DFT results

o-HfO2 (Pca2_1), missing hafnium atom (v_{Hf}), charge -1, spin 1/2, about C1 symmetry, nucleus: Hf with 7 O at 2.05 to 2.31 Å, 4.16 Å from the atom with the most spin | r²SCAN on HSE06 geometries (remark: the state is in doubt; the electron may be partly the host's own) | Voronoi spin population of the atom 0.000 electrons
beta-Si3N4, silicon-site antimony (Sb_{Si}), charge 0, spin 1/2, about Cs symmetry, nucleus: Si with 4 N at 1.67 to 1.74 Å, 3.07 Å from the atom with the most spin, mean of 2 alike | HSE06 (remark: this charge is never the stable one) | Voronoi spin population of the atom 0.015 electrons | atomic s spin population ρs (PAW sphere) 0.001 electrons | p-orbital spin population in the atom's PAW sphere 0.004 electrons | Nd↑ − Nd↓ in the atom's PAW sphere 0.006 electrons
4H-SiC (P63mc), Mg on Si's site next to interstitial H, 4H polytype, charge 0, spin 1/2, on the quasi-cubic site of Si, about C1 symmetry, nucleus: Si with 4 C at 1.85 to 1.89 Å, 1.85 Å from the atom with the most spin, the higher in isotropic coupling's size of 2 such | r²SCAN on HSE06 geometries | Voronoi spin population of the atom 0.002 electrons
alpha-quartz SiO2 (P3_221), carbon–phosphorus complex (C_{O}–P_{Si}), charge +1, spin 1, about C1 symmetry, nucleus: P with 3 O at 1.53 Å and 1 C at 1.71 Å, part of the defect, 1.71 Å from the atom with the most spin | PBEsol on HSE06 geometries | Voronoi spin population of the atom 0.068 electrons
diamond cubic Si, substitutional vanadium atom, charge 0, spin 1/2, about D2d symmetry, nucleus: Si with 4 Si at 2.36 Å, 5.94 Å from the atom with the most spin, mean of 4 alike | r²SCAN on HSE06 geometries (remark: the ground state is unsure; sensitive to the k-mesh) | Voronoi spin population of the atom -0.007 electrons